DFT results

At the r²SCAN+rVV10 level, the reaction SiH3CH3(g) → SiH3* + CH3* (dissociative adsorption) at two neighbouring top atoms (bare Si and bare Si) on otherwise H-covered Si(111) (1.15 nm² cell) shows a zero-point correction to the activation barrier (from the adsorbed state) of -0.01 eV, a zero-point correction to the transition-state energy (relative to the separated reactants) of 0.00 eV, a zero-point correction to the adsorption energy before reaction of 0.01 eV and a zero-point correction to the reaction energy (from the separated reactants to the product) of 0.03 eV.